Computed values

| Crystal | Symmetry | Method | Net magnetic moment [μB per atom] |
|---|---|---|---|
| Ta2CrC3 | Immm | DFT (LDA) | 0.28 |